Simulation summary

DFT-r2SCAN run on a-In–Ga–Zn–O with cation ratio In:Ga:Zn = 1:1:4, O atom (bonded to 1 In and 2 Zn; 3.33 Å from the defect) at an O vacancy (charge 0; the missing O was bonded to 1 In and 2 Zn; nearest metals Zn at 1.6 Å, Zn at 1.7 Å, In at 1.8 Å, Zn at 2.8 Å and In at 3.0 Å) (remark: not checked against measurements; a learned potential made the glass; with the core hole its sign may differ) finished: O 1s XPS binding energy shift (initial-state approximation) referenced to the mean of all O sites in the defect-free film = -0.46 eV, initial-state contribution to the O 1s binding energy shift, referenced to the same atom with no defect present = -0.21 eV